DFT results

C8CrSi4Zr3 (P1, triclinic) by SevenNet-l3i5 (machine-learned potential) => mean atomic volume 12.5 Å3/atom
CdLi5 (P-62m) by r²SCAN => mean atomic volume 18.6 Å3/atom